DFT results

Se in P3121, -1.5% biaxial strain in the (0001) plane; revPBE+D3(BJ); strain energy Es: 1.351 meV atom⁻¹; mean in-plane stress σ∥ (positive = tensile): -0.698 GPa
cadmium indium gallium oxide Cd2InGaO5 in P6_3/mmc, #194; PBE; average volume per atom: 14 Å^3/atom